[r2SCAN] orthorhombic YNiZn₄ (space group Pmma, No. 51): lightness (L*) = 78, CIELAB a* = 1, color parameter b* = -2, chroma (C*ab) = 3
[r2SCAN] triclinic ZnInF₄ (space group P1, No. 1): electron mass 10° off the [110] direction = 0.45 m_0, electron mass 10° off the [011] direction = 1.3 m_0, electron mass 19° off the [11̄1] direction = 4.0 m_0
[HSE06] rhombohedral TaCrZn (space group R3̄m, No. 166): calculated energy band gap = 0.00 eV
[r²SCAN+U] 3R-silver cobaltite: occupation n_4d per Ag atom = 9.7, occupied Ag 4d band centre relative to the VBM = -3.47 eV, occupation n_3d per Co atom = 7.2, occupied Co 3d band centre relative to the VBM = -2.21 eV, occupation n_2p per O atom = 5.0, occupied O 2p band centre relative to the VBM = -3.90 eV
[r²SCAN+U] MnTa2O6 (space group P-31m): average Bader volume of Mn = 10.6 Å^3, average Bader volume of Ta = 9.0 Å^3, average Bader volume of O = 13.4 Å^3
[r2SCAN] Pd3Sn2As (space group Cmc21): lightness (L*) = 81, CIELAB a* = -1, color parameter b* = 3, chroma (C*ab) = 3
[r²SCAN+rVV10] orthorhombic SrLaCuTeSe₂ (space group Cmcm, No. 63): Te-site Vzz = -13.4 ×10²¹ V/m², EFG asymmetry parameter η at the Te site = 0.48, Se-site Vzz = 10.9 ×10²¹ V/m², EFG asymmetry parameter η at the Se site = 0.07
[HSE06] Ra2GdNpO6 (space group Fm-3m): calculated energy band gap = 3.07 eV
[r2SCAN] rhombohedral Ba₇Sn(BO₃)₆ (space group R3̄, No. 148): rigidity modulus = 30.7 GPa, elastic modulus (E) = 80.2 GPa, Poisson's ratio = 0.30, volumetric mass density = 4.99 g cm⁻³, bulk modulus = 66.1 GPa, elastic anisotropy (universal index) = 0.21
[r2SCAN] Pd2Bi (space group Cmcm): bare plasma frequency ωpl = 4.90 eV, vF,rms = 5.85 ×10⁵ m/s, electrical resistivity times electron MFP = 13.1 ×10⁻¹⁶ Ω m², lowest free-carrier plasma energy = 4.10 eV, maximum plasma frequency = 5.80 eV, electrical resistivity times electron mean free path (ρ·λ) for transport along the best axis = 10.0 ×10⁻¹⁶ Ω m²
[r²SCAN+rVV10] orthorhombic Nb(S₂)(P₂S₆) (space group Cmce, No. 64): stiffness coefficient c11 = 80.5 GPa, stiffness coefficient c12 = 23.0 GPa, stiffness coefficient c13 = 4.4 GPa, stiffness coefficient c22 = 27.0 GPa, stiffness coefficient c23 = 6.0 GPa, stiffness coefficient c33 = 11.2 GPa
[r²SCAN+rVV10] monoclinic CaLa₂ZrAs₄ (space group P2/m, No. 10): bare plasma frequency ωpl = 1.55 eV, vF,rms = 4.35 ×10⁵ m/s, electrical resistivity times electron MFP = 93.7 ×10⁻¹⁶ Ω m², lowest free-carrier plasma energy = 1.47 eV, maximum plasma frequency = 1.58 eV, electrical resistivity times electron mean free path (ρ·λ) for transport along the best axis = 90.3 ×10⁻¹⁶ Ω m²
[r2SCAN] tetragonal CaIr₂Ga₂ (space group I4/mmm, No. 139): average Ca Bader charge = 1.46 e, average Ir Bader charge = -1.27 e, average Ga Bader charge = 0.54 e
[r2SCAN] Nb15W (space group Cmmm): ε2^inter(0.5 eV) = 37, ε2^inter(0.75 eV) = 12, ε2^inter(1 eV) = 9.0, ε2^inter(1.25 eV) = 11, ε2^inter(1.5 eV) = 15, ε2^inter(2 eV) = 19
[r2SCAN] Sr5In2 (space group Ibam): volume-specific absorption cross-section σ_abs/V of a small sphere in H₂O (400–700 nm) = 29 μm²/μm³, volume-specific absorption cross-section σ_abs/V of a small sphere in H₂O (700–1350 nm) = 5.4 μm²/μm³
[r2SCAN] tetragonal Rb₂KCdH₅ (space group I4/mcm, No. 140): Rb-site Vzz = -3.42 ×10²¹ V/m², EFG asymmetry parameter η at the Rb site = 0.06, Rb quadrupolar coupling magnitude = 11.0 MHz, max. NQR freq. (Rb) = 5.53 MHz, K-site Vzz = -1.11 ×10²¹ V/m², EFG asymmetry parameter η at the K site = 0.00